{"compound": "InGa4As5", "space_group": "Cm", "method": "r2SCAN meta-GGA", "heat of formation [eV atom⁻¹]": -0.4}
{"compound": "Pd2In", "space_group": "Pnma", "system": "(001) surface, 8.2 Å film", "method": "HSE12s", "work function [eV]": 4.3}
{"compound": "IrRhGa8Al2", "space_group": "I422", "method": "rev-vdW-DF2", "average DOS within approximately ±0.4 eV of the Fermi level [states/eV per atom]": 0.357}
{"compound": "Sc3CuO (110)", "space_group": "Cmcm, orthorhombic", "system": "slab thickness = 12.5 Å", "method": "GGA-PBEsol", "work function [eV]": 3.1}
{"compound": "CuHg2AlSe4", "space_group": "I-4", "system": "Ga substituting for Al, 1 in 4", "method": "r2SCAN meta-GGA", "unit-cell parameter a [angstrom]": 5.922, "lattice constant c [angstrom]": 11.53, "average of the 4 shortest interatomic distances from the doping site [angstrom]": 2.432, "ΔV_atom/V_atom [%]": 0.170}
{"compound": "Sr2AgO2Br (11-20)", "space_group": "R-3m, rhombohedral", "system": "slab thickness = 4.0 Å", "method": "r2SCAN meta-GGA", "ionization potential (IP) [eV]": 4.1}
{"compound": "NbVMn2", "system": "slab model of the (110) surface, approx. thickness 10 Å, Re instead of the outermost Mn", "method": "r2SCAN meta-GGA", "work function [eV]": 4.9}
{"compound": "Pb4S3Se", "space_group": "P-1, triclinic", "system": "neutral interstitial lithium (Li_{i}), 32-atom host supercell", "method": "r2SCAN meta-GGA", "maximum change in position of a host atom [angstrom]": 0.344}
{"compound": "Nb6WIr", "space_group": "Amm2, orthorhombic", "system": "vanadium at the niobium position (site 1 of 4), 1/24 substitution", "method": "r2SCAN+SOC", "substitution energy E_sub [eV]": 0.2}
{"compound": "Ti4CrGa3 (100)", "space_group": "I4/mmm, tetragonal", "system": "slab thickness = 10.7 Å", "method": "HSE06 hybrid DFT", "average DOS within approximately ±0.2 eV of the Fermi level [states/eV per atom]": 0.477}
{"compound": "ZnVO3", "space_group": "Cmcm", "method": "GGA-PBEsol", "remark": "without LO-TO splitting", "top zone-centre optical mode [cm-1]": 969}
{"compound": "MoPd5", "system": "slab model of the (10-10) surface, t_film ≈ 8 Å, surface ∥ parent {11-20}_hex, Ni replacing the outermost Pd", "method": "r2SCAN meta-GGA", "average DOS within approximately ±0.2 eV of the Fermi level [states/eV per atom]": 0.996, "DOS spin polarization near EF [%]": -12.81, "largest local spin magnetic moment μ_spin [μB]": 0.847}
{"compound": "Ag6InSn", "space_group": "P-6m2", "system": "neutral Sn interstitial, 24-atom cell, from the pure elements", "method": "optB86b-vdW", "remark": "doubtful: it includes the strain energy of another functional's geometry", "ΔEf [eV]": 2.7}
{"compound": "Mn2Ag2AlS6", "space_group": "C2/m, monoclinic", "method": "GGA-PBEsol", "heat of formation [eV atom⁻¹]": -0.6}
{"compound": "RbGeO6I (11-20)", "space_group": "P312, trigonal", "system": "slab thickness = 7.6 Å", "method": "DFT-LDA", "electron affinity (EA) [eV]": 5.2}
{"compound": "ZrTaC2", "space_group": "P4/nmm, tetragonal", "method": "r2SCAN+SOC", "average DOS within approximately ±0.2 eV of the Fermi level [states/eV per atom]": 0.227}
{"compound": "HfSn3S6Se2", "space_group": "Pm, monoclinic", "system": "neutral vacant sulfur site (VS) (site 5 of 6), 24-atom host supercell", "method": "HSE06+D3(BJ)", "computed widest gap in the density of states around EF [eV]": 1.062, "computed ε(lowest unoccupied) − ε(highest occupied) [eV]": 1.062}
{"compound": "Sr2Cu4GaSn3", "space_group": "P-4m2", "system": "neutral Sn vacancy (5-fold site), 30-atom cell", "method": "HSE06 hybrid DFT", "average DOS within approximately ±0.4 eV of the Fermi level [states/eV per atom]": 0.378}
{"compound": "Zn2Mo3O8", "space_group": "P63mc", "system": "Sn substituting for Zn (4-fold site), 1 in 4", "method": "DFT-LDA", "remark": "doubtful: it includes the strain energy of another functional's geometry", "substitution energy E_sub [eV]": 2.7}
{"compound": "Sr2Cu2CoO2S2 (100)", "space_group": "I4/mmm, tetragonal", "system": "slab thickness = 3.8 Å", "method": "HSE06 hybrid DFT", "computed band gap [eV]": 0.0}
{"compound": "β-MgMoO4", "space_group": "C2/m", "system": "P substituting for O (site 1 of 5), 1 in 32", "method": "r2SCAN meta-GGA", "substitution energy E_sub [eV]": 7.6}
{"compound": "Zn3CdGe2Pb2As8", "space_group": "C2, monoclinic", "method": "r2SCAN meta-GGA", "average DOS within approximately ±0.4 eV of the Fermi level [states/eV per atom]": 0.124, "mixing energy relative to Zn2GePbAs4 and Cd2GePbAs4 in the I-42m structure [meV atom⁻¹]": 4.261}
{"compound": "Hf3Zr3ZnBi2", "space_group": "P31m", "system": "Sn substituting for Bi, 1 in 12", "method": "BEEF-vdW", "average DOS within approximately ±0.4 eV of the Fermi level [states/eV per atom]": 0.649}
{"compound": "CuInSn (110)", "space_group": "F-43m, cubic", "system": "slab thickness = 8.9 Å", "method": "r2SCAN meta-GGA", "surface energy [J/m2]": 0.6}